ScGaN2 (#166) / PBEsol / hole effective mass m_h* harmonically averaged over directions: 0.638 m0
rutile SnO2 (#136), under biaxial strain of +3% in the (001) plane / PBEsol / hole effective mass m_h* harmonically averaged over directions: 1.465 m0 / E(ε) − E(0): 17.90 meV per atom / mean in-plane stress (negative in compression): 7.694 GPa
moissanite-6H (SiC), uniaxially strained by +1.5% along [0001] / PBEsol / hole effective mass m_h* harmonically averaged over directions: 0.703 m0 / E(ε) − E(0): 3.678 meV per atom / axial stress under uniaxial loading (tensile positive): 7.817 GPa [experiment: unstrained SiC (6H, P63mc): hole mass = 1 m_e (single overall value)]
wurtzite CdS (P63mc) / r2SCAN / hole effective mass m_h* harmonically averaged over directions: 0.403 m0 [experiment: hole mass = 0.8 m_e (wurtzite)]
ZnSiN2 (#156), under biaxial strain of -1% in the (0001) plane / PBEsol+U / hole effective mass m_h* harmonically averaged over directions: 0.727 m0 / E(ε) − E(0): 3.095 meV per atom / mean in-plane stress (negative in compression): -4.482 GPa
zinc-blende BP (F-43m), at 8 GPa / PBE+D4 / hole effective mass m_h* harmonically averaged over directions: 0.284 m0
Na4I3Cl (#221) / PBE / hole effective mass m_h* harmonically averaged over directions: 0.875 m0 / Hill shear modulus: 9.36 GPa / Hill Young's modulus E_H: 23.71 GPa / frequency of the highest optical mode at Γ in the computed cell: 151.8 1/cm / polycrystalline Poisson's ratio ν (Hill average): 0.267 / longitudinal wave velocity of the polycrystalline aggregate: 2.996 km s⁻¹
antifluorite Li2Se (Fm-3m) / PBEsol / hole effective mass m_h* harmonically averaged over directions: 0.563 m0
SnGeSi4 (I-4m2) / LDA (remark: doubtful: the gap is so narrow that the bands may be inverted) / hole effective mass m_h* harmonically averaged over directions: 0.166 m0
antifluorite Rb2S, uniaxially strained by +1.5% along [001] / r2SCAN (remark: doubtful) / hole effective mass m_h* harmonically averaged over directions: 2.803 m0
GaAlSb2 (#115), under biaxial strain of -1.2% in the (001) plane / rSCAN / hole effective mass m_h* harmonically averaged over directions: 0.129 m0 / E(ε) − E(0): 2.356 meV per atom / mean in-plane stress (negative in compression): -1.153 GPa
Ag2AlGaTe4 (#82) / r2SCAN+rVV10 / hole effective mass m_h* harmonically averaged over directions: 0.224 m0